Computed values

crystal  case  functional  remark  q<sub>Bader</sub>(attacked Si) [e]  Bader charge of the leaving hydrogen [e]  Bader charge of the molecule's attacking hydrogen [e]  partial charge (Bader) on the transferred H [e]
hydrogenated a-SiC containing 42 atom % H (Si<sub>40</sub>C<sub>44</sub>H<sub>60</sub> supercell)  reaction Si-H + H2 → Si-H + H2 of one molecule with one Si-H bond, at one 1.5 Å bond picked as typical, with the attacked Si bonded to 1 H and 3 C, and the leaving H to 1 Si, with the molecule beside it, before it reacts  r2SCAN+rVV10  the glass is a bond-switching model  2.65  -0.67  -0.04  0.01